DFT results

α-cristobalite SiO2(101) with 4.9 F per nm², C atom (bonded to 3 H and C; C-C 1.53 Å; one of 3 alike) of intact adsorbed Hf(NEtMe)4, coverage 0.61 per nm² by PBEsol ΔSCF on r²SCAN+rVV10 geometries (remark: not checked against measurements) → core-level C 1s binding-energy shift (relative to C bonded to 3 H and C in gaseous Hf(NEtMe)4) 0.51 eV
V_O near the GeO2/Ge(001) interface, d = 4.1 Å into a-GeO2 from interface 1, 2 Ge nearest neighbors, EF − EV(Ge) = 0, O2-molecule chemical potential by HSE06 (remark: one site in one model; not checked against measurements) → formation energy (charge 0) 3.15 eV
diamond cubic Si (space group Fd-3m), Al on Si's site next to interstitial O, net spin 0 μB at charge +1 and 1 μB at charge 0 by DD-r²SCAN (remark: one charge is never the lowest (negative U); one vibration describes it poorly; from an extrapolated curve; such values missed their lab check) → Huang Rhys factor (charge +1, from the geometry of charge 0) 16, Huang Rhys factor (charge 0, from the geometry of charge +1) 44
the reaction Hf(CpH)(NH2)Cl* → Hf(CpH)Cl* + NH2* on Hf/N-terminated HfN(100) by optB88-vdW//rev-vdW-DF2 (remark: the same calculation in rev-vdW-DF2 missed its lab check) → activation barrier from the adsorbed reactant 1.12 eV
monoclinic HfO2(-111) hydroxylated to 2.3 terminal OH/nm² and 2.3 bridging OH/nm², reaction OH* + MeOH → OMe* + H2O (surface group's replacement), slab area 1.31 nm² per cell by transition-state theory on r²SCAN+rVV10 (remark: not checked against measurements; the barrier may be largely the molecule's release from another site; the products lie above the transition state) → log10 of the rate constant of crossing the barrier in s⁻¹ (from the adsorbed state, 100 °C) 7.6, log10 of the rate constant of crossing the barrier in s⁻¹ (from the adsorbed state, 200 °C) 8.7, log10 of the rate constant of crossing the barrier in s⁻¹ (from the adsorbed state, 300 °C) 9.4, log10 of the rate constant of crossing the barrier in s⁻¹ (from the adsorbed state, 400 °C) 9.9
β-Si3N4(0001) with 6.0 NH2/nm² and 6.0 NH/nm², band of the N-H stretch of hydrogen-bonded NH2 bonded to Hf and Si (the lower in wavenumber of 2 such; one mode per cell) at the reacting site before the step N-H* + N-Hf(NH2)3* → (N)2Hf(NH2)2* + NH3 (earlier: HfCl4 binds at N-H and loses Cl as HCl, then NH3 replaces the grafted group's Cl with NH2, releasing HCl (three times)), supercell cross-section 1.5 nm² by PBEsol (remark: not checked against measurements; rough, from few k-points) → infrared intensity (per cell, summed over both in-plane directions) 490 km/mol
amorphous TiO2 network, one triplet O2 molecule, at one cell's bottleneck, in a ring of 4 Ti and 4 O atoms, centred 1.95 Å from the nearest atom of the undisturbed glass, closest contact O to Ti 2.26 Å, at the transition state by r²SCAN+rVV10 (remark: a learned potential made the glass; bonds of the glass change; the search can miss sites where the gas takes an electron or reacts; the gas is partly an ion, which semilocal DFT favours; a lower path may be missing) → harmonic wavenumber of the guest with the glass held still (highest mode) 1290 cm-1, harmonic wavenumber of the guest with the glass held still (2nd highest mode) 350 cm-1, harmonic wavenumber of the guest with the glass held still (3rd highest mode) 320 cm-1, harmonic wavenumber of the guest with the glass held still (4th highest mode) 280 cm-1, harmonic wavenumber of the guest with the glass held still (5th highest mode) 280 cm-1
amorphous In-Ga-Zn-O (In:Ga:Zn = 2:1:3), In atom (neighbours O at 2.11, 2.13, 2.17, 2.17, 2.21 and 2.24 Å; nearest metal Ga at 2.92 Å), no defects, quench #3 by LAK ΔSCF on r²SCAN geometries (remark: not checked against measurements; a learned potential made the glass) → core-level In 3d binding-energy shift (relative to its element's mean in the defect-free film) -0.10 eV
amorphous In-Ga-Zn-O (In:Ga:Zn = 2:3:1), O atom (bonded to 1 In, 1 Ga and 2 Zn; 2.79 Å from the defect) at interstitial H (charge -1; as H on metal; nearest metals Zn at 1.7 Å, Zn at 2.0 Å, In at 2.4 Å, In at 2.8 Å and Ga at 3.6 Å) by LAK on r²SCAN geometries (remark: such values missed their lab check; a learned potential made the glass; usually not the lowest form at this charge; includes a lasting rearrangement of the glass) → quadrupole coupling C_Q of ¹⁷O -2.05 MHz
aluminum nitride, N self-interstitial complexed with Al-site Zr (N_i–Zr_Al), charge 0, atom: Al with 5 N at 1.90 to 1.93 Å, 1.9 Å from the defect by r2SCAN → Bader charge of Al (ground state) 2.43 e, change in the Bader charge of Al (from the perfect crystal) 0.03 e
polar orthorhombic (Pca21) HfO2 with La on 6.25% of the cation sites and compensating vacancies on 1.56% of the O sites, clamped to the polar phase's (001) plane at -1% biaxial strain, in its own lowest orientation, one quasi-random Hf30La2O63 cell by LDA (remark: not checked against measurements) → shortest edge of the pseudocubic cell 4.953 Å, middle edge of the pseudocubic cell 5.079 Å, longest edge of the pseudocubic cell 5.159 Å
vacant Ga site near the interface of pseudomorphic Al0.5Ga0.5N on GaN(0001), 1.6 Å into GaN from interface 2, N-face GaN (000-1) / Al0.5Ga0.5N, 4-fold N coordination by r2SCAN (remark: one site in one model; the defect moves or rebonds away from this site; not converged with the cell's size; the same calculation in HSE06 missed its lab check) → effective correlation energy U (charge +3) 0.90 eV
bulk InAs (F-43m) in which Hg substitutes for 6.25% of the In (N_Hg = 1.1×10²¹ cm⁻³), neutral dopant repeated periodically, cell clamped at the dopant-free r2SCAN+rVV10 lattice, SO coupling ignored by TASK on r²SCAN geometries (remark: not checked against measurements) → Fermi level below the valence band edge 0.261 eV, Fermi level below the conduction band edge 0.782 eV
an O vacancy holding one H in amorphous In-Ga-Zn oxide (In:Ga:Zn = 3:2:1), mean over sites by HSE06 (relaxed in HSE06) + transition-state theory with r²SCAN prefactors (remark: a learned potential made the glass; not checked against measurements; in r2SCAN it would probably ionise first at some sites) → log10 of the lowest-barrier hop's rate per second (charge +1, H moves among the metals, at 100 °C) -7.6, log10 of the lowest-barrier hop's rate per second (charge +1, H moves among the metals, at 250 °C) -1.6
germanium, substitutional Hg (Hg_Ge), lowest-energy configuration for each charge state by HSE06 (remark: the spin is unsure) → transition level above valence band (0/-1) 0.12 eV, pressure coefficient of the transition level's height above the valence band (0/-1) 2 meV/GPa, pressure coefficient of the transition level's depth below the conduction band (0/-1) 49 meV/GPa [expt.: Ge (Fd-3m): defect level above the valence band = 0.088 eV (for Hg, acceptor)]
surface reaction Mo(NH3)P(PF3)4(ads) → Mo(NH3)P(PF3)3(ads) + PF3(ads) on Mo/N-terminated β-Mo2N(001) by rev-vdW-DF2 → Mo-P distance in the transition state (breaking bond) 3.40 Å, magnitude of the transition state's imaginary frequency (rigid slab) 66 cm-1, net Bader charge on the adsorbate in the transition state -1.36 e, zero-point correction to the forward barrier -0.06 eV
amorphous In-Ga oxide (In:Ga = 1:5), O atom (bonded to 3 Ga; 3.05 Å from the defect) at an O vacancy (charge 0; the missing O was bonded to 1 In and 2 Ga; nearest metals Ga at 1.3 Å, Ga at 1.4 Å, In at 2.6 Å, Ga at 3.3 Å and In at 3.7 Å) by r2SCAN (remark: such values missed their lab check; a learned potential made the glass) → quadrupole coupling C_Q of ¹⁷O 5.67 MHz, field-gradient asymmetry η 0.18
B-N bond hydrolysis of B(NH2)(OH)-NHB(NH2)2 (BN cluster model) in water, microsolvated by 3 additional waters, in pure water, associative channel by r²SCAN-D4/SMD//B3LYP-D4 (remark: this method missed its lab check) → Gibbs energy of the fourth intermediate relative to the separated reactants (adduct, 25 °C) 20.4 kJ/mol, Gibbs energy of the fifth transition state relative to the separated reactants (B-N breaks, 25 °C) 32.6 kJ/mol, Gibbs energy of the product complex relative to the separated reactants (25 °C) -16.1 kJ/mol
tetragonal ordered Mg0.5Zn0.5Se (space group No. 115), Mg-site Er (Er_Mg), chemically ordered alloy by r²SCAN+rVV10 → distance from the Er atom to its nearest neighbour, Se (charge +1) 2.69 Å, displacement of the Er atom from the lattice site (charge +1) 0.02 Å
amorphous In-Ga-Zn-O (In:Ga:Zn = 2:1:2), O atom (of a hydroxyl; neighbours Ga at 1.96 Å (which has 5 O), In at 2.26 Å (6 O), In at 2.26 Å (6 O); H at 1.004 Å; 1.0 Å from the defect) at interstitial H (charge +1; as a hydroxyl; nearest metals Ga at 2.5 Å, Ga at 2.5 Å, Zn at 2.6 Å, In at 2.7 Å and In at 2.7 Å) by HSE06 on r²SCAN geometries (remark: such values missed their lab check; a learned potential made the glass; includes a lasting rearrangement of the glass) → quadrupole coupling C_Q of ¹⁷O -3.68 MHz, field-gradient asymmetry η 0.58
near-interface dangling-bond defect on a Si atom bonded to three O atoms, in SiO2 on (001) silicon (model 3), 3.6 Å into the amorphous SiO2 from interface 2, total charge 0, reaction: Si-H + NH3 → Si-NH2 + H2 by r2SCAN (remark: one path at one site in one model; the reactants have a lower arrangement; the products have a lower arrangement; not checked against measurements) → reaction energy (final less initial state) -0.29 eV
regular O atom (as a self-trapping site) near the interface of amorphous HfO2 on amorphous SiO2, layer: amorphous HfO2, distance from interface 2: 0.6 Å, bonded atoms: 1 Hf + 1 Si by HSE06 (remark: one site in one model; this method missed its lab check) → isotropic O-17 hyperfine coupling of the atom with the most spin (charge state +1) -43.3 MHz
the reaction Co(tmeda)Cl2* → Co(tmeda)Cl* + Cl* on Co/Si-terminated CoSi(100) precovered with 14.1 Si per nm², 1.56 nm² cell, tmeda: tetramethylethylenediamine by harmonic transition-state theory on r²SCAN+rVV10//rev-vdW-DF2 (remark: the same calculation in rev-vdW-DF2 missed its lab check on clean surfaces' barriers; the surface itself rearranges; an adsorbed state may be short-lived; the energy of spin polarization is rev-vdW-DF2's; the slab's lower magnetic state isn't used; may be too fast, as any rise to the separated fragments isn't counted) → log10 of the forward rate constant in s⁻¹ (200 °C) 12.4, log10 of the forward rate constant in s⁻¹ (300 °C) 12.5, log10 of the forward rate constant in s⁻¹ (400 °C) 12.6
tetragonal (P42/nmc) ZrO2 with Ge on 3.12% of the cation sites and Sn on 3.12% of the cation sites, stress-free, one quasi-random Zr30GeSnO64 cell by r²SCAN+rVV10 (remark: not checked against measurements) → shortest edge of the pseudocubic cell 5.077 Å, middle edge of the pseudocubic cell 5.078 Å, longest edge of the pseudocubic cell 5.211 Å
amorphous Ga-Zn-O with Ga:Zn = 2:1, Ga atom (bonded to 4 O at 1.83 to 1.88 Å), no defects, quench #5 by LAK on r²SCAN geometries (remark: such values missed their lab check; a learned potential made the glass) → quadrupole coupling C_Q of ⁷¹Ga 9.7 MHz
reactant complex of the gas-phase oxidative addition Ir(hfac)(CO) + CH3OH → IrH(CH3O)(hfac)(CO), singlet; hfac: hexafluoroacetylacetonate by r²SCAN-D4//ωB97X-D3(BJ) (remark: not checked against measurements) → enthalpy at 298 K relative to the separated reactants -157.7 kJ/mol
CH3CH2CH2CH2_ad → CH3CH2CH2CH_ad + H_ad on the (010) facet of ScSi terminated by both Sc and Si (axis lengths c < a < b) by rev-vdW-DF2 → C-H distance in the transition state (breaking bond) 1.88 Å, magnitude of the transition state's imaginary frequency (rigid slab) 943 cm-1, net Bader charge on the adsorbate in the transition state -1.23 e, zero-point correction to the forward barrier -0.23 eV
an O vacancy near the interface of amorphous SiO2 on β-Ga2O3(-201), 1.0 Å into the β-Ga2O3 from interface 1, at a site bonded to 3 Ga + 1 Si, Fermi level at the VBM of β-Ga2O3, against O2 molecules by r2SCAN (remark: one site in one model; not checked against measurements) → formation energy (charge +1) 3.68 eV, formation energy (charge 0) 6.22 eV
CH3 on Al/Sc-terminated Al3Sc(111) at a CH3 precoverage of 8.6 per nm², cell cross-section 1.16 nm^2 by optB88-vdW//rev-vdW-DF2 (remark: the same calculation in rev-vdW-DF2 missed its lab check on clean surfaces) → adsorption energy (negative if bound) -1.42 eV, change in adsorption energy from the clean surface (positive if weaker) 0.72 eV
amorphous In-Ga-Zn-O (In:Ga:Zn = 3:1:1), O atom (bonded to 2 In and 1 Ga; 3.43 Å from the defect) at interstitial H (charge +1; as a hydroxyl; nearest metals Zn at 2.4 Å, In at 2.6 Å, In at 2.7 Å, In at 2.8 Å and In at 3.4 Å) by r2SCAN (remark: not checked against measurements; a learned potential made the glass; without the cell's charged background, about 0.2 eV higher per unit of positive charge; with the core hole its sign may differ) → initial-state O 1s binding-energy shift (relative to its element's mean in the defect-free film) 0.52 eV, initial-state O 1s binding-energy shift (relative to the same atom without the defect) 0.07 eV
nitrogen vacancy near the SiO2/GaN(1-100) interface, 4.4 Å deep in GaN, measured from interface 1, 4-fold coordinated by Ga by HSE06 (remark: one site in one model) → net spin moment (charge state +2) 1 μB, shortest distance across the vacancy, Ga-Ga (charge state +2) 3.53 Å, largest Hirshfeld spin of one atom, on Ga (charge state +2) 0.15 μB
GaP (space group F-43m), recoiling P atom, bonded to 4 Ga, 144-atom cell at 0 K, kicked about 3° off [-1-1-1], 3° from pointing at a bonded neighbour, on a line that passes 0.1 Å from the Ga atom 2.4 Å ahead by r²SCAN molecular dynamics (remark: not checked against measurements; the pseudopotentials are a few % off in the closest collision; from the kinematics of one head-on collision with a free atom) → minimum Xe ion energy to give the threshold recoil (for any lasting damage) 22.2 eV, minimum electron energy to give the threshold recoil (for any lasting damage) 166 keV